Q: What does ωB97X-D3(BJ) give for the vapor-phase ligand metathesis of NbF5 with SiH2Cl2 giving NbClF4 and SiH2ClF?
A: The Nb-Cl distance (new bond in the first product) is 2.25 Å, the Nb-Cl Mayer bond order (new bond in the first product) is 1.12, the Hirshfeld charge on the Nb in the first product is 1.06 e, the Si-F distance (new bond in the second product) is 1.59 Å, the Si-F Mayer bond order (new bond in the second product) is 1.11 and the Hirshfeld charge on the Si in the second product is 0.44 e.

Task: estimate the ωB97X-D3(BJ) result for the vapor-phase ligand metathesis of NbCl5 with AlH(CH3)2 giving NbHCl4 and Al(CH3)2Cl.
Answer: Nb-Cl distance (reacting bond in the first reactant) 2.30 Å, Nb-Cl Mayer bond order (reacting bond in the first reactant) 1.13, Hirshfeld charge on the Nb in the first reactant 0.74 e, Al-H distance (reacting bond in the second reactant) 1.59 Å, Al-H Mayer bond order (reacting bond in the second reactant) 0.94 and Hirshfeld charge on the Al in the second reactant 0.55 e

Task: estimate the ωB97X-D3(BJ) result for the product complex (PC) for the ligand exchange NbCl5(g) + AlH(CH3)2(g) → NbHCl4(g) + Al(CH3)2Cl(g) (total electron spin 0).
Answer: Nb-Cl distance (bond that the reaction breaks) 2.55 Å, Nb-Cl Mayer bond order (bond that the reaction breaks) 0.62, Al-H distance (bond that the reaction breaks) 2.95 Å, Al-H Mayer bond order (bond that the reaction breaks) 0.00, Nb-H distance (bond that the reaction forms) 1.72 Å and Nb-H Mayer bond order (bond that the reaction forms) 0.94

Task: estimate the ωB97X-D3(BJ) result for the gas-phase pre-insertion complex of NbCl5 and SiCl2 leading to Nb(SiCl3)Cl4 (total electron spin 0).
Answer: Nb-Cl distance (bond that the reaction breaks) 2.54 Å, Nb-Cl Mayer bond order (bond that the reaction breaks) 0.61, Nb-Si distance (bond that the reaction forms) 3.53 Å, Nb-Si Mayer bond order (bond that the reaction forms) 0.03, Si-Cl distance (bond that the reaction forms) 2.33 Å and Si-Cl Mayer bond order (bond that the reaction forms) 0.65